Simulation summary

At the PBEsol level, Hf3MgN (Pm-3m) shows a formation energy of -0.7 eV per atom.
According to GW (G0W0 from r2SCAN), K4O5Pd2S (Cm) has a calculated band gap of 1.9 eV.
According to PBEsol, In4GaP3Sb2 (R3m) has a shear modulus (Hill average) of 24.31 GPa, a Young's modulus (Hill average) of 63.51 GPa, an elastic constant C11 of 86.66 GPa, an elastic constant C12 of 39.43 GPa, an elastic constant C13 of 33.20 GPa and an elastic constant C33 of 107.9 GPa.
At the HSE12s level, AlFe2La (R-3m) (remark: doubtful: the cell isn't fully relaxed) shows a net magnetic moment of 1.5 μB per atom.
At the TASK level, RbCdClBr2 (P21/m) shows a calculated band gap of 4.9 eV.
According to PBEsol, AlCo7 (Fm-3m) (-1.5% strain applied along the [001] axis) has a lowest optical phonon at the zone centre (negative if imaginary) of 89.76 cm⁻¹.
At the r2SCAN level, Ba3SeO6 (R-3) (remark: without LO-TO splitting) shows a highest zone-center phonon frequency of 699 cm⁻¹.
At the HSE06 level, AgC2Rb (P4/mmm) shows a calculated smallest direct gap of 3.796 eV.
At the HSE06 level, AgGa7 (Fm-3m) shows a bulk modulus of 59 GPa.
At the LDA level, GeNbRh (F-43m) (under uniaxial strain of +1.5% in the [110] direction, other dimensions fixed) shows a calculated smallest direct gap of 0.881 eV.
According to r2SCAN, ordered Ge0.25Si0.75 (R3m) has a lowest optical phonon at the zone centre (negative if imaginary) of 76.40 cm⁻¹.
According to PBEsol+SOC, AsNbS (Immm) has a density of states within about 0.2 eV of the Fermi level of 0.812 states/eV per atom.
According to LDA, GaScIn2N4 (Cmmm) has a calculated band gap of 1.0 eV.
According to HSE06, B2Ni (P63/mmc) has a volume of 8 Å³ per atom.
At the r2SCAN level, CsI6In2La (R3) (+0.8% equibiaxial strain in (0001)) shows a lowest optical phonon at the zone centre (negative if imaginary) of 20.15 cm⁻¹, a mean electronic relative permittivity of 4.009 and a long-wavelength refractive index (mean over directions) of 2.002.
According to HISS, CuNiSi2Zr (I-4m2) (+1.2% strain applied along the [100] axis) has a calculated band gap of 0.0 eV.
According to r2SCAN, BaTiO3 (Amm2) (+0.75% shear strain between [001] and [010]) has a mean distance to the nearest neighbour of 2.063 Å, a shortest distance from Ba to its first shell of neighbours of 2.771 Å and a longest distance from Ba to its first shell of neighbours of 2.978 Å.
According to PBEsol, TaVN2 (P31m) has a shear modulus (Hill average) of 178.3 GPa, a Young's modulus (Hill average) of 448.6 GPa, an elastic constant C11 of 525.9 GPa, an elastic constant C12 of 223.3 GPa, an elastic constant C13 of 150.4 GPa and an elastic constant C33 of 684.7 GPa.
At the r2SCAN+rVV10 level, Sc2As2STe5 (R3m) shows a volume of 27 Å³ per atom.
According to r2SCAN, MnCo (Pm-3m) (+3.6% biaxial strain in the (110) plane) has a density of states within about 0.2 eV of the Fermi level of 0.803 states/eV per atom, a mean Fermi velocity of 3.422 10⁵ m/s, a spin polarisation near the Fermi level of 75.91 %, a largest spin moment on one atom of 3.163 μB, an energy relative to the unstrained cell of 33.29 meV/atom and a mean in-plane stress, positive in tension of 11.85 GPa.
At the rVV10 level, Al2MgSe4 (I422) (remark: doubtful: it includes the strain energy of another functional's geometry) shows a formation energy of -0.8 eV per atom.
According to r2SCAN, Y2Cu2In (Immm) has a formation energy of -0.4 eV per atom.
According to PBEsol, Na2SSnTe3Zn (Cm) has a formation energy of -0.5 eV per atom.
At the r2SCAN level, AsBSi2 (I-42d) (-0.75% equibiaxial strain in (001)) shows an energy relative to the unstrained cell of 1.376 meV/atom and a mean in-plane stress, positive in tension of -1.816 GPa.